DFT results

Q: What does r2SCAN+rVV10 give for monolayer SnS in the SnS-type structure (at -2% strain along the armchair axis with the other axis held, uniform polarization reversal at fixed lattice, s is the path length over all atoms) (remark: not checked against measurements)?
A: The polar shift of the metal sublattice along the armchair (AC) direction at s = 0.13 Å is 0.30 Å, the polar shift of the metal sublattice along the armchair (AC) direction at s = 0.25 Å is 0.21 Å, the polar shift of the metal sublattice along the armchair (AC) direction at s = 0.41 Å is 0.09 Å, the polar shift of the metal sublattice along the armchair (AC) direction at s = 0.54 Å is 0.02 Å and the polar shift of the metal sublattice along the armchair (AC) direction at s = 0.63 Å is 0.00 Å.